First-principles data

At the r2SCAN+rVV10 level, in-plane F_Se + V_Se pair in a suspended 2H-WSe2 monolayer (remark: the same atoms are lower as another defect; not checked against measurements) shows a zero-charge defect formation energy, reservoirs F2 gas and elemental solid Se of 2.16 eV.
At the HSE level, S-site Bi in free-standing 2H-MoS2 single layer (remark: a lower bound, as the guest's own compounds aren't counted; not checked against measurements) shows a neutral-state formation energy at Mo-rich chemical potentials, with solid bismuth as the Bi source of 1.13 eV and a neutral-state formation energy at S-rich chemical potentials, with solid bismuth as the Bi source of 2.59 eV.